Within G0W0 with spin-orbit coupling, orthorhombic silver metasilicate in No. 19 is found to have a calculated bandgap of 2.48 eV.
Within Meep, on r2SCAN, B2 CoAl in Pm-3m (gap: HSE06, wavelength: 193, period: 100, width: 30, height: 150) is found to have a wire-grid polarisation extinction ratio for 193 nm light of 29.3 dB and a transmission of the wire grid at 193 nm of 28 %.
PrNdSb4 in C2/m (wavelength: 633, thickness: 10) was studied in r2SCAN, for the best-conducting or the mean polarisation (remark: above a zero of ε1 at 2.06 eV that is too damped to count), where its first plasmon energy E_p (best-conducting or mean polarisation) equals 15.19 eV.
Within r2SCAN meta-GGA, the (110) surface of D03 Fe3Ga in Fm-3m is found to have a workfunction of 4.73 eV.